Computed values

Task: estimate the PET-OMat-S (machine-learned potential) result for Ta5WMo6 in Immm, #71 (remark: without LO-TO splitting).
Answer: highest Γ-point phonon frequency 235 cm⁻¹

Q: What does GGA-PBEsol give for LaFeAl4 in Pmma (remark: without LO-TO splitting)?
A: The highest Γ-point phonon frequency is 438 cm⁻¹.

Q: What does PET-MAD-S 1.6 (machine-learned potential) give for AgInSeTe in Cc, #9 (remark: without LO-TO splitting)?
A: The highest Γ-point phonon frequency is 194 cm⁻¹.

Q: What does MACE-MPA-0 (machine-learned potential) give for La3AuAl3Si2 in P-62m, #189 (remark: without LO-TO splitting)?
A: The highest Γ-point phonon frequency is 255 cm⁻¹.

Task: estimate the EAM (force field) result for TaPt in Pmma, #51 (remark: without LO-TO splitting).
Answer: highest Γ-point phonon frequency 160 cm⁻¹

Q: What does GGA-PBEsol give for V3C2 in Cmcm (remark: without LO-TO splitting)?
A: The highest Γ-point phonon frequency is 801 cm⁻¹.

Q: What does SevenNet-l3i5 (machine-learned potential) give for LaIrRhSb2 in P4/nmm, #129 (remark: without LO-TO splitting)?
A: The highest Γ-point phonon frequency is 191 cm⁻¹.

Task: estimate the PET-MAD-S 1.6 (machine-learned potential) result for CaPtGa in P-6m2, #187 (remark: without LO-TO splitting).
Answer: highest Γ-point phonon frequency 219 cm⁻¹

Q: What does PET-MAD-S 1.6 (machine-learned potential) give for BeHg4Te5 in Cm, #8 (remark: without LO-TO splitting)?
A: The highest Γ-point phonon frequency is 421 cm⁻¹.

Q: What does GGA-PBEsol give for Co2NiCu3 in P3m1 (remark: without LO-TO splitting)?
A: The highest Γ-point phonon frequency is 292 cm⁻¹.

Q: What does PET-OMat-S (machine-learned potential) give for Cr5Mn in C2/m, #12 (remark: without LO-TO splitting)?
A: The highest Γ-point phonon frequency is 329 cm⁻¹.

Task: estimate the SevenNet-l3i5 (machine-learned potential) result for CaAg2GeSi in I4mm, #107 (remark: without LO-TO splitting).
Answer: highest Γ-point phonon frequency 378 cm⁻¹

Task: estimate the MACE-MPA-0 (machine-learned potential) result for TiCo6Si6 in P6/mmm, #191 (remark: without LO-TO splitting).
Answer: highest Γ-point phonon frequency 453 cm⁻¹

Q: What does PET-OMat-S (machine-learned potential) give for Ca2Bi3 in C2/m, #12 (remark: without LO-TO splitting)?
A: The highest Γ-point phonon frequency is 163 cm⁻¹.

Q: What does MACE-MPA-0 (machine-learned potential) give for TiMoCu in P4/nmm (remark: without LO-TO splitting)?
A: The highest Γ-point phonon frequency is 249 cm⁻¹.

Task: estimate the MACE-MPA-0 (machine-learned potential) result for Ag3TeSe4 in Pmn21, #31 (remark: without LO-TO splitting).
Answer: highest Γ-point phonon frequency 177 cm⁻¹

Task: estimate the GGA-PBEsol result for NaOsO3 in Pnma, #62 (remark: without LO-TO splitting).
Answer: highest Γ-point phonon frequency 744 cm⁻¹

Task: estimate the GGA-PBEsol result for MgTl2SiTe4 in I-42m (remark: without LO-TO splitting).
Answer: highest Γ-point phonon frequency 334 cm⁻¹

Q: What does PET-OMat-S (machine-learned potential) give for LaNiCu2 in R3m (remark: without LO-TO splitting)?
A: The highest Γ-point phonon frequency is 234 cm⁻¹.

Task: estimate the GGA-PBEsol result for Ta4Mo3 in R3m (remark: without LO-TO splitting).
Answer: highest Γ-point phonon frequency 223 cm⁻¹

Task: estimate the GGA-PBEsol result for Sc2NiCu6 in C2/m (remark: without LO-TO splitting).
Answer: highest Γ-point phonon frequency 297 cm⁻¹

Task: estimate the MACE-MPA-0 (machine-learned potential) result for CuIn6Sb2 in P-62m, #189 (remark: without LO-TO splitting).
Answer: highest Γ-point phonon frequency 119 cm⁻¹

Task: estimate the PET-MAD-S 1.6 (machine-learned potential) result for Fr2Se3 in Cmc21, #36 (remark: without LO-TO splitting).
Answer: highest Γ-point phonon frequency 245 cm⁻¹

Q: What does SevenNet-l3i5 (machine-learned potential) give for Ta2NbMo5 in I4/mmm, #139 (remark: without LO-TO splitting)?
A: The highest Γ-point phonon frequency is 200 cm⁻¹.

Q: What does GGA-PBEsol give for Sr2SiF8 in C2/m, #12 (remark: without LO-TO splitting)?
A: The highest Γ-point phonon frequency is 796 cm⁻¹.

Q: What does GGA-PBEsol give for Ba3In2Ge2 in Immm, #71 (remark: without LO-TO splitting)?
A: The highest Γ-point phonon frequency is 185 cm⁻¹.

Q: What does PET-MAD-S 1.6 (machine-learned potential) give for ordered Sr0.7Ca0.3 in P-1, #2 (remark: without LO-TO splitting)?
A: The highest Γ-point phonon frequency is 129 cm⁻¹.

Q: What does PET-OMat-S (machine-learned potential) give for CsCuS in Cmcm, #63 (remark: without LO-TO splitting)?
A: The highest Γ-point phonon frequency is 411 cm⁻¹.

Q: What does PET-OMat-S (machine-learned potential) give for Ca4GeS5 in I4 (remark: without LO-TO splitting)?
A: The highest Γ-point phonon frequency is 247 cm⁻¹.

Q: What does PET-OMat-S (machine-learned potential) give for Fe5Pt2PdNi2 in Pmmm (remark: without LO-TO splitting)?
A: The highest Γ-point phonon frequency is 262 cm⁻¹.

Q: What does PET-OMAD-S (machine-learned potential) give for PtZnIn in F-43m (remark: without LO-TO splitting)?
A: The highest Γ-point phonon frequency is 160 cm⁻¹.

Q: What does MACE-MPA-0 (machine-learned potential) give for ordered TiNiGe0.5Si0.5 in Pmc21, #26 (remark: without LO-TO splitting)?
A: The highest Γ-point phonon frequency is 378 cm⁻¹.